DFT results

Ta4Ru2NiAl9 (P4mm), -4.5% biaxial strain in the (001) plane, other dimensions held by LDA -> average DOS within approximately ±0.4 eV of the Fermi level 0.616 states/eV per atom
AgGaOS (P21/c) by HSE03 -> computed E_g 1.6 eV